Simulation summary

Formula	System	Theory	Mean length of its As-Ga bonds to the surface before the kick [angstrom]	As–In distance (bond to the surface, before recoil) [angstrom]	Atoms-in-molecules (AIM) charge on the kicked As before the impulse [e]	Average QTAIM charge of the Ga atoms directly bonded to it before the impulse [e]	Average QTAIM charge of the In atoms directly bonded to it before the impulse [e]
uncovered In0.5Ga0.5As(110) substrate	recoil ejection of As from the surface, kick along the outward normal to the As atom, which has 2 As-Ga and 1 As-In bonds to the surface and lies 0.18 Å below the highest atom, 1.46 nm² cell at 0 K	r2SCAN	2.46	2.61	-0.63	0.67	0.72